| formula | symmetry | system | experimental value | method | remark | result |
|---|---|---|---|---|---|---|
| SiH3(NMe2) adsorbed on Ir(111), with a quarter layer of O in fcc hollows (2×2) | - | coverage 0.98 per nm², intact | - | r2SCAN+rVV10 | at best metastable, as a reacted form is lower in r2SCAN+rVV10 | net Bader charge on the adsorbate 0.24 e; work function change on adsorption -1.13 eV |
| gaseous HfCp2(OMe)2 | - | name: bis(cyclopentadienyl)dimethoxohafnium | - | PBE0-D3(BJ)//ωB97X-D3(BJ) | not checked against measurements; more diffuse functions might bind the anion more; the ion is at best metastable | adiabatic electron affinity -0.33 eV; anion vertical detachment energy 0.21 eV |
| gaseous GaH2(NiPr2) | - | name: (diisopropylamido)dihydridogallium | - | r2SCAN-D4//ωB97X-D3(BJ) | not checked against measurements | adiabatic ionization energy 7.20 eV |
| transition state for diffusion of B into the ferromagnetic Co(0001) surface | - | boron coverage 2.1 nm⁻², connecting the most favorable sites on the surface and at most 2.15 Å beneath it | - | rev-vdW-DF2 | - | height of B above the clean surface's top atoms 0.24 Å; distance from B to the nearest Co 1.77 Å; Bader charge of B 0.24 e; change in the slab's magnetic moment -2.3 μB |
| diamond cubic Si | Fd-3m | Au on Si's site, net spin 1 μB at charge 0 and 0 μB at charge -1 | Si (Fd-3m): defect level above the valence band 0.615 eV (for Au, acceptor, approximate, DLTS), defect level below the conduction band 0.54 eV (for Au, acceptor) | DFT (r2SCAN) | the spin is unsure; this method missed its lab check | transition level above valence band (0/-1) 0.46 eV; transition level below conduction band (0/-1) 0.31 eV |
| zinc-blende BP | F-43m | Mg on B's site, charge -1, no free-carrier scattering, 1e20 defects/cm³, 300 K, relaxation-time approximation | - | r2SCAN + T-matrix and Boltzmann transport | this method missed its lab check on dopants that give free carriers | phonon frequency (below which 50% of the heat is carried) 3.0 THz; phonon mean free path (below which 50% of the heat is carried) 710 nm |
| amorphous InGaZnO₄ | - | Ga atom (bonded to 4 O; 2.33 Å from the defect) at interstitial H (charge +1; as a hydroxyl; nearest metals Ga at 2.3 Å, Zn at 2.5 Å, Zn at 2.5 Å, In at 2.6 Å and Zn at 2.7 Å) | - | DFT (r2SCAN) | such values missed their lab check; a learned potential made the glass | quadrupole coupling C_Q of ⁷¹Ga 13.4 MHz; field-gradient asymmetry η 0.84 |
| gas-phase reaction Cu(nacnac)(NH3) → Cu(nacnac) + NH3 | - | nacnac: N,N'-dimethyl-2,4-pentanediiminato | - | ωB97M(2)//PBE0-D3(BJ) | this method missed its lab check | bond dissociation enthalpy at 298 K 73.6 kJ/mol |